Computed values

1. monoclinic HfTa2SnSe8 (P2/m), neutral Ta antisite on the Se site (next to 1 Sn and 2 Ta), 36 atoms per supercell, pure elements as reference: PET-MAD-S 1.6 (machine-learned potential) (remark: doubtful: it includes the strain energy of another functional's geometry) defect formation energy 2.65 eV
2. tetragonal PdAg8 (I4/mmm), neutral Ag interstitial, 27-atom host supercell, Pd-rich regime: optB86b-vdW (remark: doubtful: it includes the strain energy of another functional's geometry) defect formation energy 4.69 eV
3. FrAgS (Cmcm), neutral Fr interstitial, 24-atom cell, from the pure elements: PBEsol defect formation energy 2.04 eV
4. hexagonal HfZrNbN3 (P-6m2), neutral N vacancy defect (next to 3 Nb and 3 Zr), 48 atoms per supercell, pure elements as reference: PBEsol defect formation energy 3.31 eV
5. triclinic AgSO4 (P-1), neutral O vacancy defect (site 2 of 4), 36 atoms per supercell, pure elements as reference: r2SCAN+D3(BJ) (remark: doubtful: it includes the strain energy of another functional's geometry) defect formation energy 1.95 eV
6. Sc3Ge4 (Cmcm), neutral Ge vacancy (next to 2 Ge and 7 Sc), 42-atom cell, Ge-rich: r2SCAN defect formation energy 1.63 eV
7. trigonal Mo2V2S3Te5 (P3m1), neutral Te vacancy defect (site 5 of 5), 36 atoms per supercell, pure elements as reference: rVV10 defect formation energy 0.50 eV
8. orthorhombic TaNb2WSe8 (Pmm2), neutral W antisite on the Ta site, 48 atoms per supercell, pure elements as reference: r2SCAN+SOC (remark: doubtful: it includes the strain energy of another functional's geometry) defect formation energy 0.84 eV
9. orthorhombic ScHfZr6 (Amm2), neutral Sc interstitial, 32 atoms per supercell, pure elements as reference: r2SCAN+SOC (remark: doubtful: it includes the strain energy of another functional's geometry) defect formation energy 2.93 eV
10. HfZr3SeTe7 (Pm), neutral Te vacancy (site 5 of 7), 24-atom cell, from the pure elements: rVV10 defect formation energy 2.94 eV
11. tetragonal MgHf4In5 (P4/mmm), neutral O at an interstitial site, 40 atoms per supercell, pure elements as reference: r2SCAN defect formation energy -3.87 eV
12. TaV2Fe3 (P4/mmm), neutral Ta vacancy, 24-atom cell, from the pure elements: PET-OMat-S (machine-learned potential) defect formation energy 2.92 eV
13. cubic Ir7Al (Fm-3m), neutral Ir antisite on the Al site, 32-atom host supercell, Al-rich regime: PET-OMAD-S (machine-learned potential) defect formation energy 2.53 eV
14. tetragonal Hf2NbGe (P4/mmm), neutral Ge antisite on the Hf site, 32 atoms per supercell, pure elements as reference: MACE-MPA-0 (machine-learned potential) defect formation energy 0.48 eV
15. rhombohedral Sc2TiVO6 (R3), neutral Sc vacancy defect (site 2 of 2), 40 atoms per supercell, pure elements as reference: r2SCAN+D3(BJ)-ATM (remark: not the ground state) defect formation energy 5.53 eV
16. tetragonal Ti2Nb2CN3 (P4mm), neutral C antisite on the N site (site 3 of 3), 32 atoms per supercell, pure elements as reference: SCAN+rVV10 (remark: doubtful: it includes the strain energy of another functional's geometry) defect formation energy 1.03 eV